Simulation summary

Q: What does r2SCAN+rVV10 give for SF$_6$ adsorbed on α-cristobalite SiO$_2$(101) with 2.4 –OSi(CH3)3 and 2.4 –OH per nm² (molecular adsorption, coverage 0.61 nm⁻²) (remark: one of several forms of this termination)?
A: The net Bader charge on the adsorbate is -0.03 e and the vacuum level shift on adsorption is 0.00 eV.

Q: What does r2SCAN+rVV10 give for AlN(0001) with NH$_2$ on three of every four top Al atoms and NH$_3$ on the fourth, with adsorbed B$_2$H$_6$ (molecular adsorption, coverage 1.00 nm⁻²) (remark: the slab has an unscreened polarization field)?
A: The net Bader charge on the adsorbate is -0.02 e and the vacuum level shift on adsorption is 0.10 eV.

Task: estimate the r2SCAN+rVV10 result for MoO$_2$Cl$_2$ adsorbed on the clean NiAl(110) surface (molecular adsorption, coverage 1.08 nm⁻²).
Answer: net Bader charge on the adsorbate -2.13 e and work function change on adsorption 0.31 eV

Task: estimate the r2SCAN+rVV10 result for SiMe3(OMe) adsorbed on amorphous Al2O3 with 7.2 OH per nm² (molecular adsorption, coverage 0.90 nm⁻²) (remark: one small patch, and a learned potential made the glass; the surface is metastable, as it has a lower form).
Answer: net Bader charge on the adsorbate 0.00 e and vacuum level shift on adsorption -0.78 eV

Q: What does rev-vdW-DF2 give for NH$_3$ on the (0001) surface of ruthenium precovered with 2.0 CH$_2$CHCHCH$_2$ species per nm² (in-plane cell area 1.02 nm²)?
A: The net Bader charge on the adsorbate is 0.10 e, the work function change on adsorption is -0.49 eV and the highest harmonic wavenumber of the adsorbate is 3420 cm-1.

Q: What does rev-vdW-DF2 give for SiH$_3$SiH$_2$* on Si-precovered Rh(111), 9.9 Si nm⁻² (in-plane cell area 1.01 nm²)?
A: The net Bader charge on the adsorbate is 0.19 e, the work function change on adsorption is -0.27 eV and the highest harmonic wavenumber of the adsorbate is 2163 cm-1.

Task: estimate the rev-vdW-DF2 result for atomic Co adsorbed on Si-terminated CoSi2(111) precovered with 8.1 Cl per nm² (1.12 nm² cell) (remark: the surface itself rearranges).
Answer: net Bader charge on the adsorbate 0.22 e, work function change on adsorption -0.23 eV and highest harmonic wavenumber of the adsorbate 215 cm-1

Q: What does r2SCAN+rVV10 give for As(OEt)3 adsorbed on bare Cu(111) (molecular adsorption, coverage 0.67 nm⁻²) (remark: at best metastable, as a reacted form is lower in r2SCAN+rVV10)?
A: The net Bader charge on the adsorbate is 0.01 e and the work function change on adsorption is -0.84 eV.

Task: estimate the rev-vdW-DF2 result for additional Si adatom on Mo(110) already carrying 14.3 Si atoms/nm² (in-plane cell area 1.12 nm²) (remark: the surface itself rearranges; the layer rearranges into a higher form than its reference, and a lower one may exist).
Answer: net Bader charge on the adsorbate -0.16 e, work function change on adsorption -0.01 eV and highest harmonic wavenumber of the adsorbate 302 cm-1

Task: estimate the rev-vdW-DF2 result for Ta(N(CH$_3$)$_2$)4 adsorbed on the Si-terminated TaSi$_2$(10$\bar{1}$2) surface.
Answer: net Bader charge on the adsorbate -0.46 e, work function change on adsorption (one adsorbate per 2.04 nm²) -1.37 eV and highest harmonic wavenumber of the adsorbate 3061 cm-1

Task: estimate the r2SCAN+rVV10 result for pyridine adsorbed on Si(110), with one H on each top Si atom (molecular adsorption, coverage 0.80 nm⁻²).
Answer: net Bader charge on the adsorbate 0.00 e and vacuum level shift on adsorption -0.16 eV

Q: What does r2SCAN+rVV10 give for atomic Cl adsorbed on fluorinated β-Ga2O3(010), with 2.9 terminal F and 8.7 bridging F per nm² (coverage 0.73 per nm²) (remark: the surface is metastable, as it has a lower form)?
A: The net Bader charge on the adsorbate is -0.04 e, the vacuum level shift on adsorption is -0.26 eV and the magnitude of the adsorbate's Hirshfeld spin moment is 0.74 μB.

Task: estimate the rev-vdW-DF2 result for Ti(CH$_3$CH(CH$_3$)O)2 adsorbed on the Al-terminated Al$_3$Ti(110) surface.
Answer: net Bader charge on the adsorbate -0.57 e, work function change on adsorption (one adsorbate per 1.4 nm²) -0.95 eV and highest harmonic wavenumber of the adsorbate 3014 cm-1

Q: What does rev-vdW-DF2 give for Zn(hfac) adsorbed on Ir(111) (hfac: hexafluoroacetylacetonate)?
A: The net Bader charge on the adsorbate is -0.22 e, the work function change on adsorption (one adsorbate per 1.61 nm²) is 0.00 eV and the highest harmonic wavenumber of the adsorbate is 3018 cm-1.

Q: What does r2SCAN+rVV10 give for HCl adsorbed on hydroxylated bixbyite Y2O3(111), with 3.1 bridging OH per nm² (coverage 0.52 per nm², intact) (remark: at best metastable, as a reacted form is lower in r2SCAN+rVV10)?
A: The net Bader charge on the adsorbate is -0.02 e and the vacuum level shift on adsorption is -0.15 eV.

Q: What does r2SCAN+rVV10 give for trimethyl(pyrrolidino)silane adsorbed on bare Co(0001) (molecular adsorption, coverage 0.68 nm⁻²) (remark: at best metastable, as a reacted form is lower in r2SCAN+rVV10)?
A: The net Bader charge on the adsorbate is 0.00 e, the work function change on adsorption is -1.13 eV and the magnitude of the adsorbate's Hirshfeld spin moment is 0.06 μB.